DFT results

Within HSE12s, the CoPdNi2 (110) surface (P4/mmm, tetragonal) (3.6 Å film) (remark: doubtful: it includes the strain energy of another functional's geometry) is found to have a surface energy of 1.10 J/m^2.
Within r2SCAN, a neutral Cd vacancy (site 1 of 3) in MgCdSSe (P3m1) (48-atom cell) is found to have a mean radial shift ⟨Δr⟩ of the defect's first neighbours (negative if inward) of -0.171 Å and a maximum atomic displacement in the host lattice of 0.177 Å.
Nb2TiSiC4 (P3m1, trigonal) was studied in PBEsol, where its N(E) within ~0.4 eV of E_F equals 0.422 states/eV per atom.
Within PBEsol, a neutral F vacancy (site 1 of 2) in CsH4AlO2F4 (C2/c) (24-atom cell, from the pure elements) (remark: doubtful: a label or description may not fit the structure that was computed) is found to have a formation energy E_f of 6.49 eV.
A neutral Vac_{Te} center in Pd2AuTe6 (P-31m, trigonal) (27-atom cell) was studied in r2SCAN, where its mean radial shift ⟨Δr⟩ of the defect's first neighbours (negative if inward) equals 0.031 Å and its maximum atomic displacement in the host lattice equals 0.858 Å.
Cr8Co (I4/mmm, tetragonal) was studied in PBEsol, where its volume per atom equals 11.1 Å^3/atom.
Within PET-MAD-S 1.6 (machine-learned potential), a neutral Hf vacancy (site 1 of 3) in Hf3TiNbN5 (R3m) (40-atom cell, from the pure elements) is found to have a formation energy E_f of 1.85 eV.
Within SCAN+rVV10, the Hf2TaIr (110) surface (P4/mmm, tetragonal) (6.9 Å film) (remark: doubtful: it includes the strain energy of another functional's geometry) is found to have a surface energy of 2.37 J/m^2.
Within r2SCAN, LaPd4Al3 (C2/m, monoclinic) is found to have a cell parameter a of 7.417 Å, a lattice parameter b of 4.280 Å, a c-axis lattice parameter of 9.262 Å, a mass density of 7.566 g/cc, a ⟨d_NN⟩ of 2.620 Å and a mean interatomic distance between palladium and its 4 nearest neighbouring atoms of 2.581 Å.
Within BEEF-vdW, Al2Si2S5O (Cm, monoclinic) is found to have an E_mix (ref. AlSiO3 and AlSiS3, both P-31m) of 66.75 meV per atom.
SrRu2Ge2 (Fddd) was studied in PBEsol+DMFT, where its highest long-lived on-site d-electron moment in the paramagnetic (PM) phase equals 0.074 μ_B, its maximum short-time (τ = 0) d-shell moment equals 1.420 μ_B and its effective mass enhancement equals 1.136.
Within LDA, a Co_{Si} center in orthorhombic BeSiN2 (1 in 8) (remark: doubtful: it includes the strain energy of another functional's geometry) is found to have an energy of substitution of 6.33 eV.